Task: estimate the DFT-r2SCAN result for the (210) surface of Mn2Ga5 (space group P4/mbm).
Answer: workfunction 4.40 eV

Q: What does r2SCAN+rVV10 give for the Ta<sub>2</sub>BS<sub>2</sub>(0001) surface (space group R-3m)?
A: The workfunction is 5.75 eV.

Q: What does DFT-r2SCAN give for the (110) surface of NbO2 (space group I41/a)?
A: The workfunction is 3.87 eV.

Task: estimate the DFT-r2SCAN result for the (110) surface of Zr5Ir3Au7 (space group Imm2).
Answer: workfunction 4.41 eV

Task: estimate the DFT-r2SCAN result for the AcRhSi<sub>3</sub>(11-2) surface (space group C2/m).
Answer: workfunction 4.01 eV

Task: estimate the DFT-PBEsol result for the Rh<sub>2</sub>WO<sub>6</sub>(10-12) surface (space group P-31m).
Answer: workfunction 5.50 eV

Task: estimate the DFT-r2SCAN result for the Ni<sub>5</sub>Pt<sub>4</sub>(101) surface (space group I4/mmm).
Answer: workfunction 4.81 eV

Task: estimate the DFT-r2SCAN result for the (10-13) surface of LaNiSb (space group P63/mmc) (no spin).
Answer: workfunction 2.72 eV

Q: What does DFT-r2SCAN give for the Th<sub>2</sub>NS(10-11) surface (space group R-3m)?
A: The workfunction is 2.83 eV.

Task: estimate the DFT-r2SCAN result for the (111) surface of CoGa2Al (space group Cmcm).
Answer: workfunction 4.33 eV

Q: What does DFT-r2SCAN give for the Ca<sub>2</sub>Ag<sub>17</sub>(10-11) surface (space group R-3m)?
A: The workfunction is 3.84 eV.

Task: estimate the DFT-r2SCAN result for the (110) surface of ZrSiO (space group Cmcm).
Answer: workfunction 3.93 eV

Q: What does DFT-r2SCAN give for the LiHf<sub>2</sub>Ti<sub>4</sub>C<sub>3</sub>S<sub>6</sub>(001) surface (space group C2/m)?
A: The workfunction is 4.50 eV.

Q: What does DFT-r2SCAN give for the ScPt<sub>6</sub>Zn(113) surface (space group P4/mmm)?
A: The workfunction is 4.88 eV.

Task: estimate the DFT-r2SCAN result for the (210) surface of BiRuS (space group P213).
Answer: workfunction 4.54 eV

Q: What does DFT-r2SCAN give for the YHf<sub>2</sub>Au<sub>7</sub>(111) surface (space group P4/nmm)?
A: The workfunction is 4.30 eV.